Q: What does r2SCAN give for LaCuHg2 (Cmcm) (remark: doubtful: the result may have an error that comes from the set-up or the analysis)?
A: The average nearest-neighbor distance around Hg (CN = 10) is 3.083 Å.